Zn29PdO30 (space group Cm) by r2SCAN -> calculated density 5.83 g/cc, energy relative to competing phases 44 meV atom⁻¹, E$_{coh}$ 3.76 eV per atom
FeNi$_{5}$Si (space group P4/mmm, #123) by r2SCAN -> calculated density 7.86 g/cc, E$_{coh}$ 4.85 eV per atom, total density of states (TDOS) at E$_{F}$ 0.529 per eV per atom
Th$_{3}$Si$_{4}$ (space group Immm, #71) by r2SCAN -> calculated density 8.47 g/cc, E$_{coh}$ 5.90 eV per atom, total density of states (TDOS) at E$_{F}$ 0.59 per eV per atom
Cs$_{6}$K$_{2}$Zr$_{4}$Ti$_{12}$O$_{35}$Te (space group P1, #1) by r2SCAN -> calculated density 3.83 g/cc, E$_{coh}$ 6.19 eV per atom
ZnTa2O4 (space group P63/mmc) by r2SCAN -> calculated density 9.72 g/cc, energy relative to competing phases 251 meV atom⁻¹, E$_{coh}$ 6.36 eV per atom
K6MgTa2(PO4)6 (space group P3) by r2SCAN+rVV10 -> calculated density 3.39 g/cc, energy relative to competing phases 28 meV atom⁻¹, E$_{coh}$ 5.55 eV per atom
RbSc(CO$_{3}$)$_{2}$ (space group R$\bar{3}$, #148) by r2SCAN -> calculated density 3.07 g/cc, energy relative to competing phases -99 meV atom⁻¹, E$_{coh}$ 5.97 eV per atom
ordered K$_{1.5}$Na$_{0.5}$HfTe$_{3}$ (space group C2/m, #12) by r2SCAN+rVV10 -> calculated density 5.32 g/cc, energy relative to competing phases -13 meV atom⁻¹, E$_{coh}$ 3.86 eV per atom